DFT results

KNa2BN2 (I4/mmm), (101) surface / r²SCAN+rVV10 / valence band maximum below the vacuum level 1.99 eV
K3Ir4As4 (I-43m), (110) surface, another cut / r²SCAN+rVV10 / γ_surf 0.97 J/m^2
Si: silicon with 1 Al and 1 F added, in charge state +1, structure db3b70 / our DFT code (PBEsol) / energy referenced to the starting point 0.28 eV
BeB2C2 (Pmmn), (100) surface / r²SCAN+rVV10 / γ_surf 1.24 J/m^2
Si center in Al36Ga10B2N48 at +1% lattice strain / VASP (PBEsol, Makov-Payne) / (+1/−1) charge transition level (CTL) depth -0.501 eV / vertical ionization energy of the defect 0.567 eV
IrPtGe (212) (Pnma) / DFT-r2SCAN / electron work function 5.08 eV
AlGa3As4 region 0.95 µm thick with a doping level of 1 × 10¹⁵ cm⁻³ / DFT-PBEsol / formation enthalpy from the binaries 3.4 meV/atom
NV⁻ center in 3C-SiC with three Sn atoms at back sites under (+0.1, +0.1, −1)% strain / r²SCAN hyperfine tensor / ¹³C hyperfine dipole–dipole term b at the C1 position 23.0 MHz
KPd2AlBi (I4/mmm) / r²SCAN+rVV10 / D_calc 7.20 g/cm^3 / cohesive energy per atom 3.81 eV per atom / N(EF) 0.404 per eV per atom
K2Te2S (Cc) / r²SCAN+rVV10 / volume per atom 33.0 Å³ per atom
AlSbO4 (Cmmm) / optB86b-vdW / volume per atom 10.4 Å³ per atom
HfO2: polar orthorhombic HfO2 with 1 C and 1 La added, and 1 Hf and 2 O removed, in charge state +1, structure 57befd / our DFT code (PBEsol) / energy referenced to the starting point -0.76 eV